Computed values

Compound, Space group, System, Theory, Result
Pt3Ni, I4/mmm, "(100) surface, 5.7 Å film", r2SCAN meta-GGA, magnetic moment per atom 0.46 μB/atom
Y6PSe3S2, C2/m, "(010) facet, 17.7 Å film", DFT (PBEsol), density of electronic states g(E) within roughly 0.2 eV on either side of the Fermi level 0.435 states/eV per atom